Within r2SCAN+U, with Eu²⁺ and U = 5 eV, EuAs2O4 in Aea2 is found to have a position of the lowest empty 4f level by r2SCAN+U of 12.7 eV and a position of the highest filled 4f level by r2SCAN+U of 2.1 eV. EuB2O2F4 in C2 was studied in r2SCAN+U, with Eu²⁺ and U = 5 eV, where its position of the lowest empty 4f level by r2SCAN+U equals 12.6 eV and its position of the highest filled 4f level by r2SCAN+U equals 1.7 eV. EuLiBrCl2 in Pnma was studied in r2SCAN+U, with Eu²⁺ and U = 5 eV, where its position of the lowest empty 4f level by r2SCAN+U equals 11.7 eV and its position of the highest filled 4f level by r2SCAN+U equals 1.3 eV. CaEuC2O6 in R-3 was studied in r2SCAN+U, with Eu²⁺ and U = 5 eV, where its position of the lowest empty 4f level by r2SCAN+U equals 12.7 eV and its position of the highest filled 4f level by r2SCAN+U equals 2.0 eV. Within r2SCAN+U, with Eu²⁺ and U = 5 eV, EuClF in P4/nmm is found to have a position of the lowest empty 4f level by r2SCAN+U of 13.4 eV and a position of the highest filled 4f level by r2SCAN+U of 2.7 eV. Within r2SCAN+U, with Eu²⁺ and U = 5 eV, EuLiCl3 in Cmcm is found to have a position of the lowest empty 4f level by r2SCAN+U of 12.1 eV and a position of the highest filled 4f level by r2SCAN+U of 1.7 eV. Within r2SCAN+U, with Eu²⁺ and U = 5 eV, EuSO4 in Pnma is found to have a position of the lowest empty 4f level by r2SCAN+U of 13.4 eV and a position of the highest filled 4f level by r2SCAN+U of 2.4 eV. Within r2SCAN+U, with Eu²⁺ and U = 5 eV, EuIF in Pnma is found to have a position of the lowest empty 4f level by r2SCAN+U of 11.6 eV and a position of the highest filled 4f level by r2SCAN+U of 1.0 eV. Within r2SCAN+U, with Eu²⁺ and U = 5 eV, GaEuBS4 in P2 is found to have a position of the lowest empty 4f level by r2SCAN+U of 9.3 eV and a position of the highest filled 4f level by r2SCAN+U of -1.0 eV. AlInEu2S5 in Cm was studied in r2SCAN+U, with Eu²⁺ and U = 5 eV, where its position of the lowest empty 4f level by r2SCAN+U equals 10.8 eV and its position of the highest filled 4f level by r2SCAN+U equals 0.7 eV. EuP2O3N2 in C2 was studied in r2SCAN+U, with Eu²⁺ and U = 5 eV, where its position of the lowest empty 4f level by r2SCAN+U equals 12.1 eV and its position of the highest filled 4f level by r2SCAN+U equals 1.4 eV. Within r2SCAN+U, with Eu²⁺ and U = 5 eV, EuS2O3 in C2/m is found to have a position of the lowest empty 4f level by r2SCAN+U of 11.4 eV and a position of the highest filled 4f level by r2SCAN+U of 0.7 eV. SrEuHf2O6 in Cmmm was studied in r2SCAN+U, with Eu²⁺ and U = 5 eV, where its position of the lowest empty 4f level by r2SCAN+U equals 12.6 eV and its position of the highest filled 4f level by r2SCAN+U equals 1.8 eV. Within r2SCAN+U, with Eu²⁺ and U = 5 eV, Eu2SiSe4 in I-42d is found to have a position of the lowest empty 4f level by r2SCAN+U of 10.6 eV and a position of the highest filled 4f level by r2SCAN+U of 0.3 eV. Within r2SCAN+U, with Eu²⁺ and U = 5 eV, CdEuBr4 in P2/m is found to have a position of the lowest empty 4f level by r2SCAN+U of 11.5 eV and a position of the highest filled 4f level by r2SCAN+U of 1.2 eV. Within r2SCAN+U, with Eu²⁺ and U = 5 eV, EuH2S2 in P-3m1 is found to have a position of the lowest empty 4f level by r2SCAN+U of 11.2 eV and a position of the highest filled 4f level by r2SCAN+U of 0.8 eV.